Calculations on Mg5ZnO6 (space group C2/m) with GGA-PBEsol yield an E_f of -2.59 eV per atom.

Calculations on PtRuNi2Si4 (space group Pm) with GGA-PBE yield an E_f of -0.57 eV per atom.

With MACE-MPA-0 (machine-learned potential), we obtain for Pd2AlSi2 (space group P-3m1) an E_f of -0.42 eV per atom.

Calculations on Al2SiO5 (space group C2/c) with r²SCAN (remark: doubtful: it includes the strain energy of another functional's geometry) yield an E_f of -3.17 eV per atom. As measured, Al2SiO5 (phase not stated) has a formation enthalpy of -619.5 kcal/mol (298 K).

With r²SCAN, we obtain for YTaO2S2 (space group R-3m) (remark: doubtful: it includes the strain energy of another functional's geometry) an E_f of -2.18 eV per atom.

With PET-MAD-S 1.6+D3(BJ) (machine-learned potential), we obtain for Cd6SeSTe4 (space group C222) an E_f of -0.61 eV per atom.

Calculations on tetratantalum hafnium pentacarbide (space group C2/m, No. 12) with GGA-PBE (remark: doubtful: it includes the strain energy of another functional's geometry) yield an E_f of -0.73 eV per atom.

Calculations on PbCuPF (space group P4/mmm, No. 123) with r²SCAN yield an E_f of -0.67 eV per atom.

Calculations on TaMo₃C₄ (space group Cmmm, No. 65) with GGA-PBE yield an E_f of -0.08 eV per atom.

Calculations on HfZrSnS₆ (space group P3m1, No. 156) with LDA (remark: doubtful: it includes the strain energy of another functional's geometry) yield an E_f of -1.46 eV per atom.

Calculations on KZnVF7 (space group Cmcm) with PBE+U yield an E_f of -2.92 eV per atom.

With r²SCAN, we obtain for ordered Zr₀.₅Hf₀.₅Si (space group P2₁/m, No. 11) an E_f of -0.92 eV per atom.

Calculations on CaPbH₄ (space group P-6m2, No. 187) with GGA-PBEsol (remark: doubtful: it includes the strain energy of another functional's geometry) yield an E_f of -0.12 eV per atom.

With SevenNet-l3i5 (machine-learned potential), we obtain for ScSn₂TaO₆ (space group Pmm2, No. 25) an E_f of -2.30 eV per atom.

With GGA-PBEsol, we obtain for ordered Zr₀.₂₅Ti₀.₇₅Si (space group Cc, No. 9) (remark: doubtful: it includes the strain energy of another functional's geometry) an E_f of -0.87 eV per atom.

Calculations on PdPt₂Ni (space group Pmmm, No. 47) with SevenNet-l3i5 (machine-learned potential) yield an E_f of 0.00 eV per atom.

With GGA-PBE, we obtain for brannerite-type CdV2O6 (space group C2/m) (remark: doubtful: it includes the strain energy of another functional's geometry) an E_f of -2.07 eV per atom.

Calculations on ordered Ga₀.₅Al₀.₅Sb (space group R3m, No. 160) with LDA (remark: doubtful: it includes the strain energy of another functional's geometry) yield an E_f of -0.12 eV per atom.

Calculations on Ti2IrCu (space group P4/mmm) with GGA-PBEsol yield an E_f of -0.47 eV per atom.

With r²SCAN, we obtain for Fe2SSe (space group P4mm) (remark: doubtful: it includes the strain energy of another functional's geometry) an E_f of -0.17 eV per atom.

With GGA-PBE, we obtain for NbRuNiSi₂ (space group I-4m2, No. 119) an E_f of -0.50 eV per atom.

With GGA-PBE, we obtain for ordered Hf₀.₂₅Zr₀.₅Ti₀.₂₅O₂ (space group I-4, No. 82) (remark: doubtful: it includes the strain energy of another functional's geometry) an E_f of -3.30 eV per atom.

With PET-MAD-S 1.6 (machine-learned potential), we obtain for ordered SnS₁.₂₅Se₀.₇₅ (space group Cm, No. 8) an E_f of -0.48 eV per atom.

With r2SCAN+rVV10, we obtain for RuNi₃Si₈ (space group C2/m, No. 12) an E_f of -0.39 eV per atom.

With GGA-PBEsol, we obtain for TiWCN (space group P3m1, No. 156) (remark: doubtful: it includes the strain energy of another functional's geometry) an E_f of -0.59 eV per atom.

Calculations on Ta₃Si₃CGe₅ (space group P3m1, No. 156) with PET-OMat-S (machine-learned potential) yield an E_f of 0.35 eV per atom.

Calculations on MgGeZn2O4 (space group Ima2) with GGA-PBEsol yield an E_f of -1.53 eV per atom.

Calculations on In7P5As2 (space group C2) (C2 order with 52% unlike pairs) with SCAN (remark: doubtful: it includes the strain energy of another functional's geometry) yield an E_f of -0.33 eV per atom.

With r²SCAN, we obtain for HfTiSe4 (space group I-4m2) (remark: doubtful: it includes the strain energy of another functional's geometry) an E_f of -1.23 eV per atom.

With GGA-PBE, we obtain for Cr4Hf2Si5 (space group Ibam) an E_f of -0.54 eV per atom.

Calculations on Sn₆S₃SeTe₂ (space group C2/m, No. 12) with r2SCAN+rVV10 (remark: doubtful: it includes the strain energy of another functional's geometry) yield an E_f of -0.40 eV per atom.

Calculations on SnGe5Se2Te4 (space group Cm) with AM05 (remark: doubtful: it includes the strain energy of another functional's geometry) yield an E_f of -0.14 eV per atom.